Relaxed structures from a DFT study of the aqueous cleavage of the Si-O bond of Si(OH)-O at a bridgehead of the cage Si(OSiH2O)3SiH (a cluster model of SiO2) by water; 3 further explicit waters

They can include metastable forms and fragments. Learned potentials proposed many of the starting structures.

An intermediate (16 H, 11 O and 5 Si atoms, singlet), relaxed in B3LYP-D4 in a continuum of water:
32
pbc="F F F"
O 0.893 0.508 -2.001
Si -0.023 -0.398 -0.882
O 0.267 -0.089 0.769
Si -0.091 -0.884 2.154
O -1.724 -0.885 2.377
Si -3.074 -0.303 1.659
O -3.416 -1.213 0.348
Si -2.822 -1.656 -1.127
O -1.191 -1.581 -1.144
O -2.816 1.243 1.198
Si -1.918 1.98 0.009
O -1.264 0.868 -0.962
O 3.783 -1.146 -0.49
O 1.241 -1.612 -1.004
O 3.217 1.232 -1.107
O 2.128 2.007 1.094
H 0.426 1.319 -2.252
H 0.352 -2.293 2.088
H 0.546 -0.159 3.269
H -4.188 -0.365 2.603
H -3.2 -3.068 -1.339
H -3.428 -0.792 -2.16
H -0.904 2.818 0.689
H -2.843 2.829 -0.772
H 4.332 -1.621 -1.133
H 3.599 0.296 -0.854
H 2.831 -1.419 -0.679
H 0.963 -2.47 -0.656
H 2.89 1.642 -0.226
H 2.345 0.991 -1.579
H 1.69 2.872 1.049
H 1.399 1.348 1.062
